First-principles data

At the r²SCAN level, SrMo₂N₃ [P-6m2] shows a net magnetic moment of 0.00 μB/atom.
According to r²SCAN, Ta₉O₂₁(AsO₄) [I-4] has a density of 7.41 g/cm³, an energy above competing phases of -18 meV/atom and a cohesive energy of 7.09 eV/atom.
According to HSE06 with charged-cell correction, 4H-SiC with aluminum doping of 10^20.25 cm⁻³ for a growth temperature of 2200 °C and an anion share of 1 has an acceptor level of 0.213 eV.
At the DFT code (LDA) level, Si3Ge5 on GaAs at +0% strain, anion first (remark: positive if it keeps its carrier in the second material) shows a conduction band offset of -0.110 eV.
At the r2SCAN+rVV10 level, BaCuN [Cmcm] shows a density of 5.59 g/cm³, an energy above competing phases of 39 meV/atom and a cohesive energy of 4.20 eV/atom.
At the r2SCAN+rVV10 level, Pt₂Ag₇ [P-3m1] shows a formation energy of -0.04 eV/atom.
According to r²SCAN, Y3AlO6 [Cmc21] has a calculated band gap of 5.10 eV.
According to PBE, the Si–Si dimer bearing H₃CO– on the left atom and –NH₂ on the right has a strain and crowding energy of 0.16 eV per dimer and an ionisation energy of 3.74 eV.
According to r²SCAN, NdRu₃B₂ [P6/mmm] has a formation energy of -0.45 eV/atom.
According to r²SCAN, ReRh₂Pt [P4mm] has an energy above competing phases of 42 meV/atom and a states at Fermi level of 0.94 per eV per atom.
At the VASP (PBE, rigid bands) level, Br|Ge2|H at −1% strain with 5×10¹² holes per cm² shows a Stark shift of the gap of 39 meV, a gate voltage of -1.11 V and a capacitance-equivalent thickness of 1.54 nm.
At the r²SCAN level, the NdNiGe (001) surface [P4/nmm] (spin-paired calculation) shows a surface energy of 0.57 J/m2.
According to r2SCAN+D4, the (001) surface of YSiCl5 [C2/m] has a surface energy of 0.07 J/m2.
According to r2SCAN+rVV10, RbSrCl₃ [Pnma] has a density of 2.84 g/cm³, an energy above competing phases of 33 meV/atom and a cohesive energy of 4.00 eV/atom.
At the r2SCAN+rVV10 level, orthorhombic perovskite CsCaI₃ shows a density of 4.13 g/cm³, an energy above competing phases of 15 meV/atom and a cohesive energy of 3.31 eV/atom. When it is measured, the density is 4.1 g/cm³ (single crystal).
According to PBEsol, 0.5 µm of Si, doped to 2e15 cm⁻³ has an energy above the binaries of 0.0 meV per atom.
At the PBE level, KIr₂P₂ [I4/mmm] shows a density of 7.78 g/cm³, an energy above competing phases of -189 meV/atom, a cohesive energy of 5.15 eV/atom and a states at Fermi level of 0.24 per eV per atom.
At the PBEsol Born-Oppenheimer dynamics level, ballistically displaced Al in GaP subjected to +1.9% strain shows a displacement threshold of 9.09 eV.
According to r²SCAN, NaSrBi₂O₆ [Pmc2₁] has a net magnetic moment of 0.00 μB/atom.
According to r2SCAN+rVV10, BPS₄ [I222] has a density of 2.17 g/cm³ and a cohesive energy of 4.05 eV/atom. Experimentally, it has a density of 2.12 g/cm³ (α, orthorhombic, calculated from measured lattice parameters, X-ray).
According to r2SCAN, with faces that PET-OMat relaxed and DFT didn't, K2NiF4-type K₂ZnF₄ has a formation energy of a 5 nm particle, from slabs that a learned potential alone relaxed of -2.838 eV per atom.
At the r²SCAN level, Cs₂NiF₆ [Fm-3m] shows a density of 4.14 g/cm³, an energy above competing phases of -119 meV/atom and a cohesive energy of 3.76 eV/atom.
At the VASP (PBEsol with hybrid band edges) level, GaP–GaAs alloy (30% GaAs) doped with Be to 10^19.22 cm⁻³, grown at 650 °C, anion share 0.57 and a hydrogen partial pressure of 10^−1 bar, with a post-growth anneal at 550 °C shows a log10 of the holes per cm³ of 19.01, an acceptor level of 0.0335 eV, a log10 of the solubility per cm³ of 18.87 and a supersaturation of 0.0805 eV.
At the r²SCAN level, the Mo₆SbS₈ (10-11) surface [R-3] shows a surface energy of 0.44 J/m2.